Calculated properties

Within r2SCAN+U+rVV10, monoclinic NH4CuPO4·H2O (space group P21/c) is found to have a mean Bader charge on nitrogen atoms of -1.23 e, a mean Bader charge on hydrogen atoms of 0.55 e, a mean Bader charge on copper atoms of 1.30 e, a mean Bader charge on phosphorus atoms of 3.87 e and a mean Bader charge on oxygen atoms of -1.45 e.
monoclinic Ba5Ga2Zn5 (space group C2/m) was studied in r2SCAN, where its mean Bader charge on barium atoms equals 1.13 e, its mean Bader charge on zinc atoms equals -0.78 e and its mean Bader charge on gallium atoms equals -0.88 e.
Within r2SCAN, rhombohedral AlCu6GaSr2 (space group R-3m) is found to have a mean Bader charge on strontium atoms of 1.38 e, a mean Bader charge on copper atoms of -0.62 e, a mean Bader charge on gallium atoms of -0.19 e and a mean Bader charge on aluminum atoms of 1.13 e.
Within r2SCAN+rVV10, AlPSe4 (space group P222) is found to have a mean Bader charge on aluminum atoms of 2.24 e, a mean Bader charge on phosphorus atoms of 0.52 e and a mean Bader charge on selenium atoms of -0.69 e.
Sb2O3 (space group P21/c) was studied in r2SCAN, where its mean Bader charge on antimony atoms equals 1.94 e and its mean Bader charge on oxygen atoms equals -1.29 e.
BaYB12 (space group Fm-3m) was studied in r2SCAN, where its mean Bader charge on barium atoms equals 1.36 e, its mean Bader charge on yttrium atoms equals 1.98 e and its mean Bader charge on boron atoms equals -0.28 e.
cubic Hf3Sn (space group Pm-3m) was studied in r2SCAN, where its mean Bader charge on hafnium atoms equals 0.51 e and its mean Bader charge on tin atoms equals -1.54 e.
tetragonal CaCu2Si2 (space group P4/nmm) was studied in r2SCAN, where its mean Bader charge on calcium atoms equals 1.38 e, its mean Bader charge on copper atoms equals -0.45 e and its mean Bader charge on silicon atoms equals -0.24 e.
Within r2SCAN, tetragonal Al4ScY5 (space group P4/mmm) is found to have a mean Bader charge on yttrium atoms of 1.21 e and a mean Bader charge on aluminum atoms of -1.46 e.
tetragonal AuRh2Y (space group P4/mmm) was studied in r2SCAN, where its mean Bader charge on yttrium atoms equals 1.71 e, its mean Bader charge on rhodium atoms equals -0.49 e and its mean Bader charge on gold atoms equals -0.73 e.
monoclinic CsO4PbTa (space group P21/m) was studied in r2SCAN+rVV10, where its mean Bader charge on cesium atoms equals 0.88 e, its mean Bader charge on lead atoms equals 1.31 e, its mean Bader charge on tantalum atoms equals 2.75 e and its mean Bader charge on oxygen atoms equals -1.23 e.
TlSrI3 (space group Cmcm) was studied in r2SCAN+rVV10, where its mean Bader charge on thallium atoms equals 0.64 e, its mean Bader charge on strontium atoms equals 1.54 e and its mean Bader charge on iodine atoms equals -0.73 e.
orthorhombic Fe2GaZr (space group Pmma) was studied in r2SCAN, where its mean Bader charge on iron atoms equals -0.36 e, its mean Bader charge on zirconium atoms equals 1.39 e and its mean Bader charge on gallium atoms equals -0.67 e.
Within r2SCAN, trigonal AlO6WY (space group P-31c) is found to have a mean Bader charge on yttrium atoms of 2.36 e, a mean Bader charge on aluminum atoms of 2.60 e, a mean Bader charge on tungsten atoms of 3.17 e and a mean Bader charge on oxygen atoms of -1.35 e.
α-quartz-type aluminum phosphate was studied in r2SCAN, where its mean Bader charge on aluminum atoms equals 2.60 e, its mean Bader charge on phosphorus atoms equals 3.94 e and its mean Bader charge on oxygen atoms equals -1.64 e.
Within r2SCAN, tetragonal Nb21S8 (space group I4/m) is found to have a mean Bader charge on niobium atoms of 0.55 e and a mean Bader charge on sulfur atoms of -1.44 e.
cubic BiNi6Sc12 (space group Im-3) was studied in r2SCAN, where its mean Bader charge on scandium atoms equals 1.25 e, its mean Bader charge on nickel atoms equals -2.01 e and its mean Bader charge on bismuth atoms equals -2.13 e.
trigonal Au2CuPt3 (space group P-3m1) was studied in r2SCAN, where its mean Bader charge on platinum atoms equals -0.16 e, its mean Bader charge on copper atoms equals 0.39 e and its mean Bader charge on gold atoms equals 0.05 e.
Within r2SCAN+rVV10, monoclinic NbSe4Ti (space group P2/m) is found to have a mean Bader charge on titanium atoms of 1.66 e, a mean Bader charge on niobium atoms of 1.66 e and a mean Bader charge on selenium atoms of -0.83 e.
hexagonal FeSb2Tm6 (space group P-62m) was studied in r2SCAN+rVV10, where its mean Bader charge on thulium atoms equals 1.12 e, its mean Bader charge on iron atoms equals -2.64 e and its mean Bader charge on antimony atoms equals -2.03 e.
orthorhombic AuPd3Sn2 (space group Pmc21) was studied in r2SCAN, where its mean Bader charge on palladium atoms equals -0.37 e, its mean Bader charge on gold atoms equals -0.42 e and its mean Bader charge on tin atoms equals 0.77 e.
Within r2SCAN+rVV10, monoclinic NpPu2Rb2Se6 (space group C2/m) is found to have a mean Bader charge on rubidium atoms of 0.81 e, a mean Bader charge on neptunium atoms of 1.90 e, a mean Bader charge on plutonium atoms of 1.75 e and a mean Bader charge on selenium atoms of -1.17 e.
Ba2H2BrCl (space group P4mm) was studied in r2SCAN, where its mean Bader charge on barium atoms equals 1.52 e, its mean Bader charge on hydrogen atoms equals -0.71 e, its mean Bader charge on bromine atoms equals -0.79 e and its mean Bader charge on chlorine atoms equals -0.83 e.
orthorhombic PdRhZr2 (space group Amm2) was studied in r2SCAN, where its mean Bader charge on zirconium atoms equals 1.60 e, its mean Bader charge on rhodium atoms equals -1.66 e and its mean Bader charge on palladium atoms equals -1.55 e.
Within r2SCAN, tetragonal NbPt6Sc (space group P4/mmm) is found to have a mean Bader charge on scandium atoms of 1.73 e, a mean Bader charge on niobium atoms of 1.74 e and a mean Bader charge on platinum atoms of -0.58 e.
Ba2La3Si3O12F (space group P63/m) was studied in r2SCAN, where its mean Bader charge on barium atoms equals 1.62 e, its mean Bader charge on lanthanum atoms equals 2.27 e, its mean Bader charge on silicon atoms equals 3.29 e, its mean Bader charge on oxygen atoms equals -1.59 e and its mean Bader charge on fluorine atoms equals -0.84 e.
Within r2SCAN, double perovskite La2MgO6Pt is found to have a mean Bader charge on lanthanum atoms of 2.16 e, a mean Bader charge on magnesium atoms of 1.76 e, a mean Bader charge on platinum atoms of 1.55 e and a mean Bader charge on oxygen atoms of -1.27 e.
Within r2SCAN, orthorhombic AlLaSiY (space group Amm2) is found to have a mean Bader charge on lanthanum atoms of 1.15 e, a mean Bader charge on yttrium atoms of 1.53 e, a mean Bader charge on aluminum atoms of -0.31 e and a mean Bader charge on silicon atoms of -2.36 e.
Within r2SCAN, trigonal BeCaO2 (space group P3121) is found to have a mean Bader charge on calcium atoms of 1.56 e, a mean Bader charge on beryllium atoms of 1.75 e and a mean Bader charge on oxygen atoms of -1.66 e.
Within r2SCAN+rVV10, tetragonal LiUO2(AsO4)·4H2O (space group P4/n) is found to have a mean Bader charge on lithium atoms of 0.91 e, a mean Bader charge on uranium atoms of 3.08 e, a mean Bader charge on hydrogen atoms of 0.63 e, a mean Bader charge on arsenic atoms of 2.86 e and a mean Bader charge on oxygen atoms of -1.19 e.
Within r2SCAN, monoclinic Bi2Pd3Sb2 (space group C2/m) is found to have a mean Bader charge on palladium atoms of -0.47 e, a mean Bader charge on bismuth atoms of 0.47 e and a mean Bader charge on antimony atoms of 0.25 e.
Within r2SCAN+rVV10, Rb2Te3 (space group Immm) is found to have a mean Bader charge on rubidium atoms of 0.78 e and a mean Bader charge on tellurium atoms of -0.52 e.